SrPtIn [Pnma] / DFT-r2SCAN / theoretical density 8.98 g/cc / energy above the convex hull of competing phases -16 meV per atom / cohesive energy 4.17 eV per atom / density of states at the Fermi level 0.48 per eV per atom